{"formula": "Be2(BO3)(OH)", "sg": "Pbca", "xc": "r2SCAN meta-GGA", "density [g/cm³]": 2.38, "signed distance to the hull of all other phases (positive above) [meV/atom]": -21, "cohesive energy per atom [eV per atom]": 5.97, "expt.": "density 2.35 g/cm³ (hambergite, specific gravity)"}
{"formula": "SbI2", "sg": "Fd-3m", "xc": "r²SCAN+rVV10", "density [g/cm³]": 4.21, "signed distance to the hull of all other phases (positive above) [meV/atom]": 382, "cohesive energy per atom [eV per atom]": 1.84, "DOS at the Fermi level [per eV per atom]": 0.61}
{"formula": "La3AlCrTe7", "sg": "P63", "xc": "r2SCAN meta-GGA", "density [g/cm³]": 5.99, "signed distance to the hull of all other phases (positive above) [meV/atom]": 3, "cohesive energy per atom [eV per atom]": 4.26, "DOS at the Fermi level [per eV per atom]": 0.11}
{"formula": "Re2Os", "sg": "P63/mmc", "xc": "optB86b-vdW", "density [g/cm³]": 21.43, "signed distance to the hull of all other phases (positive above) [meV/atom]": 18, "DOS at the Fermi level [per eV per atom]": 0.70}
{"formula": "tantalum monoboride", "sg": "Fm-3m", "case": "no spin", "xc": "r2SCAN meta-GGA", "density [g/cm³]": 13.23, "cohesive energy per atom [eV per atom]": 7.80, "DOS at the Fermi level [per eV per atom]": 0.156, "expt.": "TaB (orthorhombic, Cmcm): density 14.29 g/cm³ (X-ray density)"}
{"formula": "La3Bi2Te3", "sg": "I4/mmm", "xc": "r²SCAN+rVV10", "density [g/cm³]": 7.42, "signed distance to the hull of all other phases (positive above) [meV/atom]": 13, "cohesive energy per atom [eV per atom]": 4.71, "DOS at the Fermi level [per eV per atom]": 0.20}
{"formula": "Ti6SiN4", "sg": "Cmcm", "xc": "r2SCAN meta-GGA", "density [g/cm³]": 5.05, "signed distance to the hull of all other phases (positive above) [meV/atom]": 35, "cohesive energy per atom [eV per atom]": 6.33, "DOS at the Fermi level [per eV per atom]": 0.54}
{"formula": "Mo2Os2N", "sg": "R-3m", "xc": "vdW-DF-cx", "density [g/cm³]": 15.44, "signed distance to the hull of all other phases (positive above) [meV/atom]": 31, "DOS at the Fermi level [per eV per atom]": 0.61}
{"formula": "Mg2Fe3GeSi2N8", "sg": "P1", "xc": "r2SCAN meta-GGA", "density [g/cm³]": 4.30, "signed distance to the hull of all other phases (positive above) [meV/atom]": 69, "cohesive energy per atom [eV per atom]": 5.00, "DOS at the Fermi level [per eV per atom]": 0.43}
{"formula": "CaIn2Se2", "sg": "R-3m", "xc": "r²SCAN+rVV10", "density [g/cm³]": 5.21, "signed distance to the hull of all other phases (positive above) [meV/atom]": 72, "cohesive energy per atom [eV per atom]": 3.71}
{"formula": "PoSe3", "sg": "P-3m1", "xc": "optB86b-vdW", "density [g/cm³]": 6.75}
{"formula": "SrGa5Si", "sg": "P4/mmm", "xc": "r2SCAN meta-GGA", "density [g/cm³]": 4.87, "signed distance to the hull of all other phases (positive above) [meV/atom]": 364, "cohesive energy per atom [eV per atom]": 2.93, "DOS at the Fermi level [per eV per atom]": 0.29}
{"formula": "RuSb2S", "sg": "P21/c", "xc": "r2SCAN meta-GGA", "density [g/cm³]": 6.84, "signed distance to the hull of all other phases (positive above) [meV/atom]": 99, "cohesive energy per atom [eV per atom]": 3.89}
{"formula": "CsMn2FeO6", "sg": "C2/m", "xc": "r²SCAN+U", "density [g/cm³]": 4.17, "signed distance to the hull of all other phases (positive above) [meV/atom]": -40}
{"formula": "ScAsS3", "sg": "P21/m", "xc": "r²SCAN+rVV10", "density [g/cm³]": 3.37, "signed distance to the hull of all other phases (positive above) [meV/atom]": 114, "cohesive energy per atom [eV per atom]": 4.38}
{"formula": "CaZr2RuIn2", "sg": "P4/mmm", "xc": "r2SCAN meta-GGA", "density [g/cm³]": 6.99, "cohesive energy per atom [eV per atom]": 4.58, "DOS at the Fermi level [per eV per atom]": 0.375}
{"formula": "HgCdTe2", "sg": "P-4m2", "xc": "r²SCAN+rVV10", "density [g/cm³]": 6.80, "signed distance to the hull of all other phases (positive above) [meV/atom]": 5, "cohesive energy per atom [eV per atom]": 2.10}
{"formula": "SrIn2AsP", "sg": "P63mc", "xc": "r²SCAN+rVV10", "density [g/cm³]": 5.19, "signed distance to the hull of all other phases (positive above) [meV/atom]": 4, "cohesive energy per atom [eV per atom]": 3.55}
{"formula": "Ag2CdGeTe4", "sg": "I-4m2", "xc": "r2SCAN meta-GGA", "density [g/cm³]": 7.30, "signed distance to the hull of all other phases (positive above) [meV/atom]": 111, "cohesive energy per atom [eV per atom]": 2.58, "DOS at the Fermi level [per eV per atom]": 0.45}
{"formula": "TlSbO2", "sg": "C2/c", "xc": "r2SCAN meta-GGA", "density [g/cm³]": 6.75, "signed distance to the hull of all other phases (positive above) [meV/atom]": 6, "cohesive energy per atom [eV per atom]": 3.77}
{"formula": "LiGa4GeO8", "sg": "F-43m", "xc": "r2SCAN meta-GGA", "density [g/cm³]": 5.55, "signed distance to the hull of all other phases (positive above) [meV/atom]": 158, "cohesive energy per atom [eV per atom]": 4.73, "DOS at the Fermi level [per eV per atom]": 0.11}
{"formula": "ScZr2", "sg": "P63/mmc", "xc": "r2SCAN meta-GGA", "density [g/cm³]": 5.31, "signed distance to the hull of all other phases (positive above) [meV/atom]": 67, "cohesive energy per atom [eV per atom]": 5.08, "DOS at the Fermi level [per eV per atom]": 1.37}
{"formula": "HoYRu2B4", "sg": "Amm2", "xc": "r2SCAN meta-GGA", "density [g/cm³]": 7.19, "signed distance to the hull of all other phases (positive above) [meV/atom]": 253, "DOS at the Fermi level [per eV per atom]": 0.22}
{"formula": "Ti2WB4", "sg": "Imm2", "xc": "r2SCAN meta-GGA", "density [g/cm³]": 8.06, "signed distance to the hull of all other phases (positive above) [meV/atom]": 23, "cohesive energy per atom [eV per atom]": 6.95, "DOS at the Fermi level [per eV per atom]": 0.11}
{"formula": "Bi13O20", "sg": "I23", "xc": "r2SCAN meta-GGA", "density [g/cm³]": 9.17, "signed distance to the hull of all other phases (positive above) [meV/atom]": 24, "cohesive energy per atom [eV per atom]": 3.87}
{"formula": "GaSiAsSe", "sg": "R3m", "xc": "r²SCAN+D4", "density [g/cm³]": 4.39, "signed distance to the hull of all other phases (positive above) [meV/atom]": 35}
{"formula": "Cu21OTe16", "sg": "Pm", "xc": "r2SCAN meta-GGA", "density [g/cm³]": 7.09, "signed distance to the hull of all other phases (positive above) [meV/atom]": 59, "cohesive energy per atom [eV per atom]": 3.25, "DOS at the Fermi level [per eV per atom]": 0.48}
{"formula": "RbZnP", "sg": "P63/mmc", "xc": "r²SCAN+rVV10", "density [g/cm³]": 3.93, "cohesive energy per atom [eV per atom]": 2.57}
{"formula": "ordered ScGe0.5Si0.5O", "sg": "P-4m2", "xc": "r2SCAN meta-GGA", "density [g/cm³]": 4.03, "signed distance to the hull of all other phases (positive above) [meV/atom]": 119, "cohesive energy per atom [eV per atom]": 5.94, "DOS at the Fermi level [per eV per atom]": 0.17}
{"formula": "silicon sesquioxide", "sg": "R-3c", "xc": "r2SCAN meta-GGA", "density [g/cm³]": 2.27, "signed distance to the hull of all other phases (positive above) [meV/atom]": 133, "cohesive energy per atom [eV per atom]": 6.16}
{"formula": "sodium zinc antimonide", "sg": "P4/nmm", "xc": "r2SCAN meta-GGA", "density [g/cm³]": 4.80, "signed distance to the hull of all other phases (positive above) [meV/atom]": 9, "cohesive energy per atom [eV per atom]": 2.11, "DOS at the Fermi level [per eV per atom]": 0.08}
{"formula": "Sn6Bi3Sb", "sg": "R3m", "xc": "r²SCAN+rVV10", "density [g/cm³]": 8.09, "signed distance to the hull of all other phases (positive above) [meV/atom]": 65, "cohesive energy per atom [eV per atom]": 3.06, "DOS at the Fermi level [per eV per atom]": 0.49}